Calculated properties

When the intermediate in the aqueous cleavage of the Si-H bond of Si(OH)3-H by F⁻ with NH4⁺ (3 further explicit waters, etchant at 1 mol/L, its parts already together, associative path; at this point: adduct) is calculated with ωB97M-V/SMD//B3LYP-D4, the Wiberg bond order between the central Si and the leaving H is 0.81, the IAO partial charge of the central Si is 1.68 e, the intrinsic atomic orbital (IAO) charge of the departing hydrogen is -0.27 e and the Si–F Wiberg index for the newly created bond is 0.45.
We ran r²SCAN-D4/SMD//B3LYP-D4 with no outer waters and a literature proton hydration energy on the aqueous equilibrium [Mg(C2H7O7P2)(H2O)4]⁺ ⇌ [Mg(C2H6O7P2)(H2O)4] + H⁺ (ligand, in any protonation state: 1-hydroxyethane-1,1-diphosphonate) (remark: the same calculation in ωB97M-V/SMD missed its lab check; the method's mean absolute error on like measurements is 4.0 log units) and found that its pKa (25 °C) is -0.4.
When an F atom (in F4Mo; bonded to Mo, and to Ga of the surface; F-Mo 1.99 Å, F-surface Ga 1.94 Å) of reacted MoF6 (split into F4Mo (on Ga and O) and 2 × F (on Ga)) on beta-Ga2O3 (010) (clean surface) (surface coverage 0.73 nm⁻²) is calculated with r²SCAN ΔSCF on r²SCAN+rVV10 geometries (remark: not checked against measurements; the surface is metastable, as it has a lower form; other products may be lower), the initial-state contribution to the F 1s core-level shift relative to F bonded to Mo in gas-phase MoF6 is -0.31 eV.
When a substitutional N impurity at the O site in A-lanthanum oxide (spin state with total moment 0 μB for defect charge +7 and 1 μB for defect charge +6, metastable form of the defect at charge +7) is calculated with HISS (remark: it has rearranged away from the named sites; a lower electronic state was found; one charge is never the lowest (negative U); an unsure charge correction; the host also self-traps holes; such barriers missed their lab check, and real ones can be far lower), the classical barrier to hole trapping by the defect in charge state +6, from configuration-coordinate curves is 0.29 eV and the nonradiative hole capture barrier in the Marcus approximation, charge state +6 before capture is 0.25 eV.
When tungsten substituted for aluminum at the symmetrical Σ11 (113)[1-10] tilt boundary in Al3Sc with the L1_2 structure (solute coverage of one atom per 1.11 nm²) is calculated with RPBE (remark: not checked against measurements), the change in Griffith work of interfacial separation per solute atom (Rice-Wang, negative if embrittling), solute kept at the site where cleavage finds it is 0.75 eV.
We ran RPBE on rescaled PBEsol geometries on the nickel(557) surface (space group Fm-3m, #225) (unreconstructed (111) vicinal) (remark: not checked against measurements) and found that its surface formation energy is 1.84 J m⁻². As measured, Ni (Fm-3m) has a mean surface energy of 1.94 J/m² (at melting point, in vacuum, zero creep).
When gaseous BH2(OSiMe3) (name: (trimethylsiloxy)borane) is calculated with binary-encounter-Bethe (BEB) theory on G0W0 levels//ωB97X-D3(BJ) (remark: this method missed its lab check), the peak total electron-impact ionisation cross-section is 16.7 Å².
When an O atom (in C3CoNO4; bonded to C and Co) of reacted Co(CO)3(NO) (split into C2CoNO3 (on Ir) and CO (on Ir and O)) on Ir(111) surface with a 1/4 ML (2×2) oxygen overlayer in fcc hollow sites (surface coverage 0.98 nm⁻²) is calculated with PBEsol ΔSCF on r²SCAN+rVV10 geometries (remark: its lab check passed, but had no case like this; other products may be lower), the EB(O 1s) (EF = 0, calibrated to one experimental line) is 530.94 eV.
When a Ge vacancy near the interface of Al2O3 on Ge(001) (3.3 Å into the Ge from interface 1, the upper (001) face of Ge against Al2O3, at a site bonded to 4 Ge) is calculated with HSE (remark: one site in one model; the defect moves or rebonds away from this site; its rebonding leaves an atom further out short of a bond; a charge may be bound only by the small cell), the total spin magnetisation in charge state -1 is 1 Bohr magnetons, the R_min(Ge-Ge) across the vacancy (charge -1) is 2.58 Å and the largest Hirshfeld atomic magnetic moment, on Ge, in charge state -1 is 0.17 Bohr magnetons.
We ran RPBE//rev-vdW-DF2 on the reaction Ni(EtCp)2* → Ni(EtCp)* + (EtCp)* on Al-terminated Ni2Al3(10-11) (remark: this method puts whole depositions too far uphill) and found that its ΔEr (each adsorbed species calculated separately) is -2.78 eV.
When one Pd adatom on the clean monoclinic HfO2(-111) surface is calculated with transition-state theory on rev-vdW-DF2 with r²SCAN+rVV10's prefactor (remark: the same calculation in r2SCAN+rVV10 missed its lab check on barriers), the hop frequency per pathway in the easiest direction at 25 °C is 2600 s⁻¹, the hop frequency per pathway in the easiest direction at 100 °C is 180000 s⁻¹, the hop frequency per pathway in the easiest direction at 250 °C is 2.2e+07 s⁻¹ and the hop frequency per pathway in the easiest direction at 400 °C is 3.2e+08 s⁻¹.
We ran r²SCAN on C interstitial migration in cubic yttrium oxide (space group Ia-3, #206) (path: the lowest for long-range travel along one line, charge -2) (remark: a rival form or path lies close; it may have changed its form; not checked against measurements) and found that its diffusion barrier with -2% equibiaxial strain applied in the (001) plane (most favourable orientation) is 1.620 eV and its diffusion barrier with +2% equibiaxial strain applied in the (001) plane (most favourable orientation) is 1.715 eV.
When the H interstitial at SiO2/4H-SiC interfaces on the two polar faces (2.4 Å into the 4H-SiC from interface 2, the C face, (000-1), of 4H-SiC against SiO2, bonded to 1 C + 1 Si at charge +1, bonded to 1 C at charge -1, Fermi level at the VBM of 4H-SiC, against H2 molecules) is calculated with HSE (remark: one site in one model; involves a charge that breaks a bond of the interface's own; not checked against measurements), the formation energy of the defect with charge q = 0 is 0.52 eV and the formation energy of the defect with charge q = -1 is 2.60 eV.
We ran harmonic transition-state theory on r²SCAN+rVV10//rev-vdW-DF2 on the decomposition of chemisorbed or physisorbed CH3CH(CH3)O to surface-bound CH3CHCH3 and O on Si/Ti-terminated Ti5Si3(0001) (remark: the same calculation in rev-vdW-DF2 missed its lab check on barriers; run without spin, with rev-vdW-DF2's change with spin added; the program warned about an electronic state; an adsorbed atom has sunk below the surface) and found that its lg(k_rev/s⁻¹) at 300 °C, site-normalised, unit coverages is -13.6.
We ran harmonic transition-state theory on rev-vdW-DF2 on the reaction Ru(acac)2(CO)2* → Ru(CH3C(O)CHC(CH2)O)(acac)(CO)2* + H* on Ru(0001) precovered with 5.7 CO per nm² (1.59 nm² cell, acac: acetylacetonate) (remark: this method missed its lab check on clean surfaces' barriers; any barrier to entering the layer is left out; may be too fast, as any rise to the separated fragments isn't counted) and found that its log₁₀ of the reaction probability per gas-surface collision at 300 °C, without blocking by the layer is 0.0.
When a Si–Ge defect pair (Si_Zr–Ge_Zr) in baddeleyite (zirconia) (q = -2) is calculated with r²SCAN (remark: such values missed their lab check), the O 1s initial-state CLS (binding-energy scale, perfect-crystal reference) of one atom at a distance of 3.0 Å from the defect centre is -0.62 eV, the O 1s initial-state CLS (binding-energy scale, perfect-crystal reference) of one atom at a distance of 3.1 Å from the defect centre is -0.69 eV, the O 1s initial-state CLS (binding-energy scale, perfect-crystal reference) of one atom at a distance of 3.4 Å from the defect centre is 0.29 eV, the O 1s initial-state CLS (binding-energy scale, perfect-crystal reference) of one atom at a distance of 3.5 Å from the defect centre is -0.76 eV, the initial-state O 1s core-level binding-energy shift relative to the perfect crystal (single atom 4.0 Å from the defect center, lower value of the 2 inequivalent sites at that distance) is -0.81 eV and the O 1s BE shift vs. defect-free bulk in the initial-state approximation (single atom 4.0 Å from the defect centre, higher-valued of 2 environments at this distance) is -0.70 eV.